fluorite-type nickel disilicide
functional: revPBE
elastic stiffness coefficient c44: 67.96 GPa

Cd3InAlO6 in R3m
functional: SevenNet-l3i5 (machine-learned potential)
elastic stiffness coefficient c44: 19.70 GPa
isotropic Poisson ratio (VRH): 0.399
isotropic aggregate VP: 5.173 km s⁻¹
aggregate shear-wave velocity VS: 2.119 km s⁻¹
θD^el: 294.7 K

LiBaGaF6 in P312
functional: PET-MAD-S 1.6 (machine-learned potential)
elastic stiffness coefficient c44: 32.78 GPa

SnBi2Sb2Te7 in P-3m1
functional: PBE+D3(BJ)
elastic stiffness coefficient c44: 40.86 GPa

Ce2AsO2 in I4/mmm
functional: SevenNet-0 (machine-learned potential)
elastic stiffness coefficient c44: 17.69 GPa
isotropic Poisson ratio (VRH): 0.333
isotropic aggregate VP: 4.259 km s⁻¹
aggregate shear-wave velocity VS: 2.134 km s⁻¹
θD^el: 267.8 K

B2NAs in P-4m2
functional: DFT-PBEsol
elastic stiffness coefficient c44: 198.0 GPa
isotropic Poisson ratio (VRH): 0.172
Vickers hardness (empirical model): 26.18 GPa
isotropic aggregate VP: 9.495 km s⁻¹
aggregate shear-wave velocity VS: 5.977 km s⁻¹
θD^el: 926.2 K

YInAl2O6 in P-3m1
functional: MACE-MPA-0 (machine-learned potential)
elastic stiffness coefficient c44: 123.4 GPa
isotropic Poisson ratio (VRH): 0.294
isotropic aggregate VP: 7.535 km s⁻¹
aggregate shear-wave velocity VS: 4.073 km s⁻¹
θD^el: 596.5 K

ordered In0.5Ga0.5Sb in P3m1
functional: DFT-PBEsol
remark: doubtful
elastic stiffness coefficient c44: 19.55 GPa
isotropic Poisson ratio (VRH): 0.277
Vickers hardness (empirical model): 3.631 GPa
isotropic aggregate VP: 3.722 km s⁻¹
aggregate shear-wave velocity VS: 2.067 km s⁻¹
θD^el: 216.9 K

B4N3P in P3m1
functional: PET-OMat-S (machine-learned potential)
elastic stiffness coefficient c44: 217.8 GPa

AgAuO in P4/mmm
functional: DFT-PBE
elastic stiffness coefficient c44: -0.81 GPa

GaAl5N6 in R3
functional: SevenNet-l3i5 (machine-learned potential)
elastic stiffness coefficient c44: 103.2 GPa
isotropic Poisson ratio (VRH): 0.257
Vickers hardness (empirical model): 16.79 GPa
isotropic aggregate VP: 9.586 km s⁻¹
aggregate shear-wave velocity VS: 5.484 km s⁻¹
θD^el: 820.6 K

Ga3As2Bi in I-4m2
functional: PET-OMAD-S (machine-learned potential)
elastic stiffness coefficient c44: 37.39 GPa
isotropic Poisson ratio (VRH): 0.277
isotropic aggregate VP: 3.879 km s⁻¹
aggregate shear-wave velocity VS: 2.156 km s⁻¹
θD^el: 243.0 K